Calculated properties

BHOC(CH3)(CHC(CH3)(O)) on the (111) surface of copper; rev-vdW-DF2 (remark: some starts fell apart, so it may be short-lived); net adsorbate charge (Bader partitioning of the electron density): -0.26 e; change in work function due to adsorption of one adsorbate per 0.9 nm²: -0.99 eV; ω_max of the adsorbate (harmonic): 3072 1/cm
SF6/Mo(110), clean surface, coverage 0.89 per nm², reacted: split into S (on Mo) and 6 × F (on Mo), 6 S-F bonds opened; r2SCAN+rVV10 (remark: this method missed its lab check; other products may be lower); E_ads for reactive adsorption from the gas phase (negative if exothermic): -16.23 eV
ordered Hf0.5Zr0.5O2 in P21, interstitial B atom, an ordered alloy; r²SCAN; QTAIM charge of the B atom with the defect in the +3 charge state: 2.40 e; QTAIM charge of the B atom with the defect in the +1 charge state: 1.40 e; QTAIM charge of the B atom with the defect in the -1 charge state: 0.36 e
one Zn atom on free-standing pristine monolayer 1H-MoSe2, at the transition state for passing through; r2SCAN+rVV10; energy required to deform the sheet: 5.25 eV
isolated slab with 5 metal-atom layers built from bulk P42/nmc HfO2 in the (101) orientation, indexed on a 3.6 × 3.6 × 5.2 Å cell, with 1 × (O added as a peroxide) on each face per 45 Å² cell; r2SCAN+rVV10 (remark: not checked against measurements); mean cation q_Bader (cation layer 1 from the surface, two-face average): 2.66 e; mean cation q_Bader (cation layer 2 from the surface, two-face average): 2.68 e; mean cation q_Bader (cation layer 3 from the surface, two-face average): 2.68 e
the gas-phase ion-pair formation e⁻ + SnCl2(NMe2) → SnCl2⁻ + NMe2⁺ + e⁻; ωB97M-V//ωB97X-D3(BJ) (remark: not checked against measurements; a ground state's spin is unsure; the ion is taken intact, though it has a lower isomer); reaction threshold energy from thermochemistry at 0 K: 8.25 eV
the gas-phase dissociative ionization e⁻ + WClBr3 → WBr3⁺ + Cl + 2 e⁻; CCSD(T)//ωB97X-D3(BJ) (remark: not checked against measurements; a ground state's spin is unsure); reaction threshold energy from thermochemistry at 0 K: 11.78 eV
dimerized Si(100)-(2×1) surface saturated with one H atom per dimer atom, HfI4 adsorbed, 1.18 nm² cell, gas at 10 Pa; transition-state theory on r2SCAN+rVV10 (remark: not checked against measurements); log10(θ) at adsorption-desorption equilibrium for the intact molecule, 250 °C, reactions ignored: -10.2
perovskite SrTiO3, (001) film clamped to the lattice of SrMoO3, space group Ima2; GGA-PBEsol (remark: not checked against measurements); wavenumber of the lowest-lying optic mode at the Brillouin-zone centre (20-atom cell, no LO–TO splitting): 45 1/cm; maximum optical phonon frequency at Γ (20-atom cell, LO–TO splitting neglected): 810 1/cm
0.25 ML O(fcc)/Ir(111)-(2×2), C atom (in C3H5O; bonded to O and C, and to O of the surface) of reacted EtCOOH (split into C3H5O (on Ir and O) and OH (on Ir)), coverage 0.98 per nm²; PBEsol ΔSCF on r2SCAN+rVV10 geometries (remark: its lab check passed, but had no case like this; other products may be lower); C 1s core-level binding energy relative to E_F (calibrated against one experimental peak): 286.89 eV
monoclinic zirconium dioxide in P21/c, pair made of Cl incorporated on the O sublattice and an O monovacancy, charge -2, spin 1/2, on the O site with 4 Zr at a mean 2.21 Å and the O site with 3 Zr at a mean 2.09 Å, about C1 symmetry, nucleus: Zr with 6 O at 2.06 to 2.26 Å, 3.47 Å from the atom with the most spin; r2SCAN on HSE06 geometries; ∫(ρ↑ − ρ↓) dV over the atom's Voronoi cell: 0.111 electrons
the reaction SiClF3* → SiClF2* + F* on Si-terminated hexagonal MoSi2(10-11); RPBE//rev-vdW-DF2 (remark: not checked against measurements); ΔE_r (each adsorbed species calculated separately): 0.12 eV
amorphous WO3 with 4.1 OH per nm² (a model of tungsten's native oxide), MoO2Cl2 adsorbed on a full inhibitor layer of acetic acid (bound by AcOH + OH* → C2H3O2* + H2O; 3.4 per nm²), 1.46 nm² cell; transition-state theory on rev-vdW-DF2//r2SCAN+rVV10 (remark: not checked against measurements; one patch of a glass that a learned potential made; with estimated vibrations); molecular desorption activation energy from the local Arrhenius slope at 400 °C: 0.64 eV; log10 of the molecular desorption rate constant in s⁻¹ at 250 °C: 11.7; log10 of the molecular desorption rate constant in s⁻¹ at 400 °C: 13.1
anatase TiO2 in I41/amd, Sn on Ti's site, charge +1, spin 1/2, about C2v symmetry, nucleus: O with 3 Ti at 1.92 to 1.99 Å, 2.71 Å from the atom with the most spin, mean of 4 alike; r2SCAN on HSE06 geometries (remark: the sign means little, as η is near 1); ¹⁷O quadrupolar coupling constant C_Q: 1.10 MHz
OOH/Pt(111) adsorption system; r2SCAN+rVV10//rev-vdW-DF2 (remark: the same calculation in rev-vdW-DF2 missed its lab check; some starts fell apart, so it may be short-lived); energy of formation from H2O(g) and H2(g): 3.59 eV
Al-site Cl in the Σ5 (210)/[001] symmetric tilt GB of NiAl with the CsCl structure, 1.36 solute atoms per nm²; RPBE (remark: not checked against measurements); E_seg (best site, relative to the matching site in bulk NiAl, negative if bound): -1.75 eV
amorphous InGaZnO4, Ga atom (bonded to 4 O; 3.01 Å from the defect) at an O vacancy (charge +2; the missing O was bonded to 2 In and 1 Ga; nearest metals In at 2.3 Å, In at 2.5 Å, Ga at 3.0 Å, In at 3.2 Å and Ga at 3.4 Å); r²SCAN (remark: such values missed their lab check; a learned potential made the glass); ⁷¹Ga quadrupole coupling constant (C_Q): 27.6 MHz; asymmetry parameter η of the electric field gradient tensor: 0.35
gas-phase reaction RuCl3 → RuCl2 + Cl; ωB97M(2)//PBE0-D3(BJ) (remark: not checked against measurements; spin-orbit coupling is treated only roughly); ΔH_rxn at 298 K: 240.1 kJ mol⁻¹
tetragonal (P42/nmc) HfO2 with Be on 9.38% of the cation sites and compensating vacancies on 4.69% of the O sites, stress-free, one quasi-random Hf29Be3O61 cell; HSE06 on r2SCAN+rVV10 geometries (remark: not checked against measurements; the polar phase is strongly distorted; a more distorted form of the stress-free polar phase is lower; the tetragonal cell is distorted, and is tetragonal only on average); HOMO offset relative to the polar orthorhombic Pca2_1 phase, with levels aligned at the anions: -0.05 eV; conduction band edge relative to that of the polar Pca21 phase, with levels aligned at the anions: 0.16 eV
Si-H scission by F⁻ (aq., Si(SiH3)(OH)2-H cluster for Si), 3 further explicit waters, etchant at 1 mol/L, associative path; DLPNO-CCSD(T)/CBS//B3LYP-D4 plus ωB97M-V/SMD solvation (remark: this method missed its lab check); Gibbs free energy of association of the separated reactants into the reactant complex at 25 °C: 19.3 kJ mol⁻¹; Gibbs energy of activation Δ‡G for TS1 measured from the isolated reactants (formation of the Si-F bond, 25 °C): 38.4 kJ mol⁻¹; G_rel of the 1st intermediate (adduct, T = 25 °C, referenced to separated reactants): 29.6 kJ mol⁻¹; ΔG of TS2 vs. separated reactants (Si–H cleavage, 25 °C): 73.9 kJ mol⁻¹; relative Gibbs energy ΔG of INT2 (bond cleaved, incoming group bound to the central atom, 25 °C, separated reactants as zero): 69.9 kJ mol⁻¹; TS3 free energy referenced to the free reactants (H transfer, 25 °C): 79.0 kJ mol⁻¹
the reaction CH3N(C)CH3* + O* → CH3N(C)CH2* + OH* on W(110); rev-vdW-DF2 (remark: not checked against measurements); ΔE_r (each adsorbed species calculated separately): 0.92 eV
clean (100) surface of NiO, reaction Ni* + 2 Hacnac(g) → Ni vacancy holding 2 H + Ni(acnac)2(g) (acnac = 4-iminopent-2-en-2-olate) at a top Ni atom (originally bonded to 5 O), 1.38 nm² cell; r2SCAN+rVV10 (remark: this method missed its lab check on which materials etch); overall reaction energy, normalized per atom removed: -0.36 eV
trinickel aluminide in Pm-3m, interstitial H atom, under 1 bar of H2, if no compound forms; RPBE on rescaled r2SCAN geometries (remark: not checked against measurements; run without spin, though r2SCAN would give the crystal moments; beyond the dilute limit, so only a formal value); log₁₀ solubility of H (H/host atomic ratio) at 100 °C: 0.1; log₁₀ solubility of H (H/host atomic ratio) at 400 °C: -1.7
β-Si3N4(0001) with 6.0 OH and 6.0 NH per nm², reaction O-H* + HfCp(NMe2)3 → O-Hf(NMe2)3* + CpH (HfCp(NMe2)3 = (cyclopentadienyl)tris(dimethylamido)hafnium), 1.50 nm² cell; r2SCAN+rVV10 (remark: this method missed its lab check on barriers; an approximate top, which may be no true saddle; the slab has a lower form); activation barrier relative to the adsorbed state: 1.09 eV; E_TS − E(separated reactants): 0.34 eV
an extra Cu atom in amorphous SiOₓ with x = 1.75, charge +1, mean over cells' lowest sites; r²SCAN (remark: this method missed its lab check; the glass is a bond-switching model); d_NN of Cu: 1.96 Å
In-Ga-Zn oxide (amorphous, 1:1:2 metal atomic ratio), O atom (bonded to 1 In, 1 Ga and 2 Zn; 3.21 Å from the defect) at an O vacancy holding two H (charge 0; as two H on metals; the missing O was bonded to 1 In, 1 Ga and 2 Zn; nearest metals In at 1.9 Å, Zn at 2.4 Å, Zn at 2.4 Å, Ga at 2.7 Å and Zn at 3.4 Å); r²SCAN (remark: not checked against measurements; a learned potential made the glass; includes a lasting rearrangement of the glass; with the core hole its sign may differ); O 1s binding energy shift in the initial-state approximation, relative to the O mean in the pristine film: 0.07 eV; initial-state O 1s core-level binding energy shift relative to the same atom in the defect-free structure: -0.06 eV
two H at a single O vacancy site in amorphous Ga Zn oxide with Ga and Zn in the atomic ratio 1:2; HSE (remark: a learned potential made the glass; not checked against measurements; the RPA puts such levels lower in energy); standard deviation of the ε(+2/0) transition level across defect sites: 0.31 eV; standard deviation of the (+2/0) charge transition level over sites, after any downhill hop in each charge state: 0.28 eV
a-Al2O3 with an OH site density of 7.2 sites/nm², reaction Mo(CO)6 → Mo(CO)5* + CO at a full inhibitor layer of (dimethylamino)dimethyl(octyl)silane (bound by SiMe2(nOct)(NMe2) + H* → SiC10H23* + C2H7N; 2.7 per nm²), less one molecule per cell,, 1.11 nm² cell; r2SCAN+rVV10 (remark: not checked against measurements; an unconfirmed saddle; one patch of a glass that a learned potential made; the slab has a lower form); E_TS − E(separated reactants): 1.06 eV; activation barrier relative to the adsorbed state: 1.63 eV
shorted MIM capacitor with a wurtzite GaN(0001) dielectric and Au(111) electrodes, 8 cation planes thick, fcc Au strained to fit the film, abrupt single-domain model; PBEsol with a finer k-mesh on r2SCAN+rVV10 geometries (remark: the same calculation in HSE06 missed its lab check; in GaN, electron barriers came out too high and hole barriers too low); electron injection barrier at the electrode from which the polarization points away: 1.43 eV; electron barrier Φ_e at the interface with positive bound polarization charge: 0.69 eV; p-type Schottky barrier with polarisation pointing away from the interface: 0.52 eV; Schottky barrier for holes Φ_Bp (P toward the contact): 1.25 eV
freestanding 2H-phase WSe2 monolayer with one W atom replaced by Ta under 2% in-plane biaxial tension; HSE (remark: not checked against measurements); formation energy of the neutral defect, referenced to bcc Ta and bcc W: -0.87 eV
gas-phase reaction e + SiBrI3 → SiI3 + Br⁺ + 2e; PBE0-D3(BJ)//ωB97X-D3(BJ) (remark: not checked against measurements); reaction threshold energy from thermochemistry at 0 K: 15.25 eV
one iridium atom on an unsupported 1T-phase PtSe2 monolayer with one selenium vacancy on the upper side, at the transition state for passing through; r2SCAN+rVV10 (remark: the spin state depends on the k-mesh); Hirshfeld-partitioned spin magnetization on Ir: 1.29 μ_B; total magnetization: 3 μ_B